{"compound": "BaAgSF", "space_group": "#129", "method": "r2SCAN + spin-orbit coupling", "Seebeck coefficient S (undoped, DOS scattering, 900 K) [μV/K]": -1014}
{"compound": "ZnSnO₂", "space_group": "#12", "method": "r2SCAN + spin-orbit coupling", "Seebeck coefficient S (undoped, DOS scattering, 900 K) [μV/K]": -1045}
{"compound": "half-Heusler TiIrSb", "method": "HSE06 + spin-orbit coupling", "Seebeck coefficient S (undoped, DOS scattering, 900 K) [μV/K]": 457}
{"compound": "Ca₂Sb₂S₅", "space_group": "#14", "method": "HSE06 + spin-orbit coupling", "Seebeck coefficient S (undoped, DOS scattering, 900 K) [μV/K]": -202}
{"compound": "LaYCu₂O₂Te₂", "space_group": "#99", "method": "r2SCAN + spin-orbit coupling", "Seebeck coefficient S (undoped, DOS scattering, 600 K) [μV/K]": 663}
{"compound": "TiRuIrIn", "space_group": "#216", "method": "HSE06 + spin-orbit coupling", "Seebeck coefficient S (undoped, DOS scattering, 300 K) [μV/K]": 458, "Seebeck coefficient S (undoped, DOS scattering, 600 K) [μV/K]": 247, "Seebeck coefficient S (undoped, DOS scattering, 900 K) [μV/K]": 179}
{"compound": "ThTe₃", "space_group": "#11", "method": "r2SCAN + spin-orbit coupling", "remark": "The undoped crystal's own electrons and holes change the coefficient by 10 μV/K or more up to 10¹⁹ per cm³ at 600 K and up to 10²⁰ at 900 K, and the second set's often at heavier doping and lower temperature too. Those values, of which some even have their sign reversed, hang on the gap, and on giving electrons and holes the same relaxation time. r2SCAN usually makes a gap too narrow", "Seebeck coefficient S (undoped, DOS scattering, 300 K) [μV/K]": -288}
{"compound": "La₃(BO₃)S₃", "space_group": "#2", "method": "r2SCAN + spin-orbit coupling", "Seebeck coefficient S (undoped, DOS scattering, 900 K) [μV/K]": -983}
{"compound": "Ge₇Si₂₅", "space_group": "#1", "method": "r2SCAN + spin-orbit coupling", "remark": "The undoped crystal's own electrons and holes change the coefficient by 10 μV/K or more up to 10¹⁹ per cm³ at 900 K, and the second set's often at heavier doping and lower temperature too. Those values hang on the gap, and on giving electrons and holes the same relaxation time. r2SCAN usually makes a gap too narrow. HSE06 gives these bands a gap of 1.04 eV", "Seebeck coefficient S (undoped, DOS scattering, 900 K) [μV/K]": 83}
{"compound": "AgPtAsS₂", "space_group": "#36", "method": "r2SCAN + spin-orbit coupling", "remark": "The undoped crystal's own electrons and holes change the coefficient by 10 μV/K or more up to 10¹⁸ per cm³ at 300 K, up to 10¹⁹ at 600 K and up to 10²⁰ at 900 K, and the second set's often at heavier doping and lower temperature too. Those values, of which some even have their sign reversed, hang on the gap, and on giving electrons and holes the same relaxation time. r2SCAN usually makes a gap too narrow. HSE06 gives these bands a gap of 0.69 eV", "Seebeck coefficient S (undoped, DOS scattering, 900 K) [μV/K]": -4}
{"compound": "BiAsSe3", "space_group": "P21/m", "method": "HSE06 + spin-orbit coupling", "Seebeck coefficient S (undoped, DOS scattering, 300 K) [μV/K]": -1022}
{"compound": "W₂MoS₆", "space_group": "#156", "method": "HSE06 + spin-orbit coupling", "Seebeck coefficient S (undoped, DOS scattering, 600 K) [μV/K]": 91}
{"compound": "MgCd₄S₅", "space_group": "#160", "method": "r2SCAN + spin-orbit coupling", "Seebeck coefficient S (undoped, DOS scattering, 900 K) [μV/K]": -1007}
{"compound": "Ba2BiInS5", "space_group": "Cmc21", "method": "HSE06 + spin-orbit coupling", "Seebeck coefficient S (undoped, DOS scattering, 900 K) [μV/K]": -314}
{"compound": "TlLuTe₂", "space_group": "#166", "method": "r2SCAN + spin-orbit coupling", "remark": "The undoped crystal's own electrons and holes change the coefficient by 10 μV/K or more up to 10¹⁸ per cm³ at 900 K, and the second set's often at heavier doping and lower temperature too. Those values hang on the gap, and on giving electrons and holes the same relaxation time. r2SCAN usually makes a gap too narrow. HSE06 gives these bands a gap of 0.79 eV", "Seebeck coefficient S (undoped, DOS scattering, 300 K) [μV/K]": 1018}
{"compound": "Sn5TeS4", "space_group": "C2/m", "method": "HSE06 + spin-orbit coupling", "Seebeck coefficient S (undoped, DOS scattering, 300 K) [μV/K]": 20, "Seebeck coefficient S (undoped, DOS scattering, 600 K) [μV/K]": 29}
{"compound": "beta-HfNBr", "space_group": "#166", "method": "r2SCAN + spin-orbit coupling", "Seebeck coefficient S (undoped, DOS scattering, 900 K) [μV/K]": -183}
{"compound": "Li₂La₂Si₃", "space_group": "#63", "method": "r2SCAN + spin-orbit coupling", "remark": "The undoped crystal's own electrons and holes change the coefficient by 10 μV/K or more up to 10²⁰ per cm³ at 300 K, up to 10²¹ at 600 K and up to 10²¹ at 900 K, and the second set's often at heavier doping and lower temperature too. Those values, of which some even have their sign reversed, hang on the overlap, and on giving electrons and holes the same relaxation time. r2SCAN can close a real gap", "Seebeck coefficient S (undoped, DOS scattering, 300 K) [μV/K]": 12, "Seebeck coefficient S (undoped, DOS scattering, 600 K) [μV/K]": 16}
{"compound": "TaMnFeGe", "space_group": "#216", "method": "HSE06 + spin-orbit coupling", "Seebeck coefficient S (undoped, DOS scattering, 600 K) [μV/K]": -520, "Seebeck coefficient S (undoped, DOS scattering, 900 K) [μV/K]": -476}
{"compound": "CaAuP", "space_group": "#194", "method": "HSE06 + spin-orbit coupling", "Seebeck coefficient S (undoped, DOS scattering, 300 K) [μV/K]": -51, "Seebeck coefficient S (undoped, DOS scattering, 600 K) [μV/K]": 4, "Seebeck coefficient S (undoped, DOS scattering, 900 K) [μV/K]": 39}
{"compound": "C₆H₄BrCu₂N₅", "space_group": "#9", "method": "r2SCAN + spin-orbit coupling", "remark": "The undoped crystal's own electrons and holes change the coefficient by 10 μV/K or more up to 10¹⁸ per cm³ at 900 K, and the second set's often at heavier doping and lower temperature too. Those values hang on the gap, and on giving electrons and holes the same relaxation time. r2SCAN usually makes a gap too narrow", "Seebeck coefficient S (undoped, DOS scattering, 600 K) [μV/K]": 207, "Seebeck coefficient S (undoped, DOS scattering, 900 K) [μV/K]": 29}
{"compound": "BaSrPdO3", "space_group": "C2/m", "method": "HSE06 + spin-orbit coupling", "Seebeck coefficient S (undoped, DOS scattering, 900 K) [μV/K]": -1088}
{"compound": "GaAl₄Sb₅", "space_group": "#44", "method": "r2SCAN + spin-orbit coupling", "remark": "The undoped crystal's own electrons and holes change the coefficient by 10 μV/K or more up to 10¹⁸ per cm³ at 900 K, and the second set's often at heavier doping and lower temperature too. Those values hang on the gap, and on giving electrons and holes the same relaxation time. r2SCAN usually makes a gap too narrow. HSE06 gives these bands a gap of 1.38 eV", "Seebeck coefficient S (undoped, DOS scattering, 600 K) [μV/K]": 92}
{"compound": "Ti₂FePtSb₂", "space_group": "#122", "method": "HSE06 + spin-orbit coupling", "Seebeck coefficient S (undoped, DOS scattering, 900 K) [μV/K]": 544}
{"compound": "grumiplucite (Bi₂HgS₄)", "method": "HSE06 + spin-orbit coupling", "Seebeck coefficient S (undoped, DOS scattering, 600 K) [μV/K]": -888}
{"compound": "lonsdaleite Ge", "method": "HSE06 + spin-orbit coupling", "Seebeck coefficient S (undoped, DOS scattering, 300 K) [μV/K]": -174, "Seebeck coefficient S (undoped, DOS scattering, 600 K) [μV/K]": -215, "Seebeck coefficient S (undoped, DOS scattering, 900 K) [μV/K]": -162}
{"compound": "In6S7", "space_group": "P21/m", "method": "r2SCAN + spin-orbit coupling", "remark": "The undoped crystal's own electrons and holes change the coefficient by 10 μV/K or more up to 10¹⁸ per cm³ at 600 K and up to 10¹⁹ at 900 K, and the second set's often at heavier doping and lower temperature too. Those values, of which some even have their sign reversed, hang on the gap, and on giving electrons and holes the same relaxation time. r2SCAN usually makes a gap too narrow. HSE06 gives these bands a gap of 0.81 eV", "Seebeck coefficient S (undoped, DOS scattering, 600 K) [μV/K]": 2}
{"compound": "Sn5TeSe4", "space_group": "C2/m", "method": "r2SCAN + spin-orbit coupling", "remark": "The undoped crystal's own electrons and holes change the coefficient by 10 μV/K or more up to 10¹⁸ per cm³ at 300 K, up to 10¹⁹ at 600 K and up to 10²⁰ at 900 K, and the second set's often at heavier doping and lower temperature too. Those values, of which some even have their sign reversed, hang on the gap, and on giving electrons and holes the same relaxation time. r2SCAN usually makes a gap too narrow. HSE06 gives these bands a gap of 0.14 eV", "Seebeck coefficient S (undoped, DOS scattering, 300 K) [μV/K]": 80}
{"compound": "BaNiN₃", "space_group": "#12", "method": "HSE06 + spin-orbit coupling", "Seebeck coefficient S (undoped, DOS scattering, 900 K) [μV/K]": 222}
{"compound": "Ba₃Mg₂Sb₄", "space_group": "#12", "method": "HSE06 + spin-orbit coupling", "Seebeck coefficient S (undoped, DOS scattering, 300 K) [μV/K]": -1}
{"compound": "Ca₃LaP₂N", "space_group": "#71", "method": "HSE06 + spin-orbit coupling", "Seebeck coefficient S (undoped, DOS scattering, 900 K) [μV/K]": -588}
{"compound": "Ba₂InGaS₅", "space_group": "#36", "method": "r2SCAN + spin-orbit coupling", "Seebeck coefficient S (undoped, DOS scattering, 900 K) [μV/K]": -1061}